Simulation summary

We ran RPBE//rev-vdW-DF2 on MoO2Cl2* → MoOCl2* + O* on Mo(111) (remark: it probably has a faster way to split) and found that its ETS − EIS, with the adsorbed reactant as initial state is 0.38 eV and its ETS relative to the gas-phase reactant is -3.88 eV.
When the dissociation of adsorbed SiH4 into adsorbed SiH3 and H on Cl-precovered Rh(111) (7.0 Cl atoms per nm²) (simulation cell of 1.01 nm² in the surface plane) is calculated with optB88-vdW//rev-vdW-DF2 (remark: the same calculation in rev-vdW-DF2 missed its lab check on clean surfaces' barriers; an adsorbed state may be short-lived; it may split as it lands), the ETS − EIS, with the adsorbed reactant as initial state is 0.03 eV.
We ran r2SCAN+rVV10//rev-vdW-DF2 on the reaction Ru(EtCp)2* → Ru(EtCp)* + (EtCp)* on Ru(0001) precovered with 5.0 O per nm² (1.59 nm² cell) (remark: the same calculation in rev-vdW-DF2 missed its lab check on clean surfaces' barriers; a lower path, on which other bonds change too, may exist; the path may rise further; only an estimate, as no saddle converged) and found that its ETS − EIS, with the adsorbed reactant as initial state is 1.80 eV.
We ran RPBE//rev-vdW-DF2 on decomposition of surface-bound Mo(PF3) to Mo* and PF3* on Si-terminated tetragonal MoSi2 (112) (remark: the top lies below the separated reactants or products) and found that its ETS − EIS, with the adsorbed reactant as initial state is 1.25 eV.
When Co(CO)4* dissociation to Co(CO)3* and CO* on Si-precovered, Si-terminated CoSi2(111) (16.1 added atoms/nm²) (simulation cell of 1.12 nm² in the surface plane) is calculated with r2SCAN+rVV10//rev-vdW-DF2 (remark: the same calculation in rev-vdW-DF2 missed its lab check on clean surfaces' barriers; the barrier may be too high, as the path starts above the reactants' lowest state), the ETS − EIS, with the adsorbed reactant as initial state is 0.76 eV, the reverse activation barrier from the separately adsorbed products is 0.22 eV and the ETS relative to the gas-phase reactant is -0.95 eV.
We ran r2SCAN+rVV10//rev-vdW-DF2 on the reaction Ti(CH3NCH2)(N(CH3)2)2(Cp)* → Ti(N(CH3)2)2(Cp)* + CH3NCH2* on Si-terminated C49-TiSi2(021) (axes a < c < b) (remark: the same calculation in rev-vdW-DF2 missed its lab check) and found that its ETS − EIS, with the adsorbed reactant as initial state is 0.79 eV.